Calculated properties

Cu2 Ge4 Mo1 Ti1 (P4mm); PBEsol; heat of formation -0.26 eV atom⁻¹
As1 B4 P1 Sb2 (Pmm2), at p = 3 GPa; B1WC; calculated lowest direct bandgap 1.055 eV
Ba2Au2CoO2Se2 (I4/mmm); rVV10 (remark: doubtful: it includes the strain energy of another functional's geometry); heat of formation -1.20 eV atom⁻¹
Ag1 Pt5 Ta2 (P4/mmm); LDA (remark: doubtful: it includes the strain energy of another functional's geometry); heat of formation -0.59 eV atom⁻¹
Al2 In2 Sc1 Zr3 (I4mm); WC; density of states N(E) averaged over approximately EF ± 0.4 eV 0.763 states/eV per atom
SnGe6Si (I-4), +2% biaxial strain in the (001) plane; PBEsol; average volume per atom 24.3 A^3/atom
Cd1 Hg3 S5 Zn1 (R3m), at p = 1 GPa; PET-OMat-S (machine-learned potential) (remark: without LO-TO splitting); highest optical phonon frequency at Γ 308 1/cm
CsTlO2 (R-3m); r2SCAN+D4; static relative permittivity 16.1
Ba2 H2 Se1 (I4/mmm); LDA; average volume per atom 22.4 A^3/atom
Al2 S2 Se1 (Imm2), using the Ga2S2Se cell parameters; HSE06; calculated band gap 2.18 eV
Cd3Zn3S2Te4 (Cm), +1% biaxial strain in the (001) plane; HSE06 (remark: without LO-TO splitting); highest optical phonon frequency at Γ 270 1/cm
H2 I1 La1 (R-3m); TASK; average electron effective mass 2.05 m0
TiCrNiAl (F-43m), +2.4% uniaxial strain along [001], other dimensions held; LAK; calculated band gap 0.28 eV
K2PtAs2 (Cmcm); MACE-MPA-0+D3(BJ) (machine-learned potential) (remark: doubtful: it relaxed to a cell whose proportions differ from the given one's by over 8%); lowest Γ-point phonon frequency excluding acoustic modes (imaginary reported as negative) 54.04 1/cm
Al1 Hf1 N1 Sc2 (P4/mmm), using the Sc2TiAlN cell parameters; r2SCAN; density of states N(E) averaged over approximately EF ± 0.2 eV 0.496 states/eV per atom; ħω_p (directional average) 4.299 eV; intraband plasma energy for polarisation parallel to the basal plane 4.450 eV; intraband plasma energy for polarisation parallel to the c axis 3.978 eV; orientationally averaged ρλ figure of merit 12.83 10⁻¹⁶ Ω m²; resistivity–mean free path product in the basal plane 12.09 10⁻¹⁶ Ω m²
Cu1 Ti3 (P4/mmm); MACE-MPA-0 (machine-learned potential); heat of formation -0.05 eV atom⁻¹
Ca2 Cl1 N2 (C2/c); r2SCAN; average volume per atom 16.9 A^3/atom
Al1 Ga2 N5 Tl2 (R3m); r2SCAN; crystallographic density Dx 7.988 g cm⁻³; mean NN distance 1.972 Å; lattice parameter a 3.328 Å; lattice constant c 41.96 Å; ⟨dNN⟩ (N site, 4-fold coordination) 2.066 Å
Mg3 Pb1 S1 Se3 (Pmm2); PET-OMat-S (machine-learned potential); arithmetic mean of the Voigt and Reuss shear moduli 6.68 GPa; isotropic Young's modulus in the Voigt–Reuss–Hill (VRH) scheme 18.99 GPa; νH 0.421; longitudinal sound velocity vl (polycrystalline) 3.518 km/s; transverse elastic wave velocity in the polycrystal 1.297 km/s; θD from the mean sound velocity 143.2 K
Ca1 I3 P1 Zn2 (Pm); optB86b-vdW; calculated lowest direct bandgap 2.320 eV
InS (R-3m), -3% biaxial strain in the (0001) plane; r2SCAN+D3(BJ); strain along the (0001) plane normal 2.059 %
monoclinic fergusonite LuNbO4, -1% (001) biaxial strain; HSE06; calculated band gap 5.22 eV
As2 Bi1 Y3 (P-3m1), +1.6% (0001) biaxial strain; r2SCAN; strain along the (0001) plane normal -1.271 %
Fr2NbOF5 (I4mm), -4.5% uniaxial strain along [100], other dimensions held; r2SCAN; mean NN distance 2.191 Å; minimum first-shell distance around F 1.953 Å; longest center-to-vertex distance in the F coordination polyhedron 2.088 Å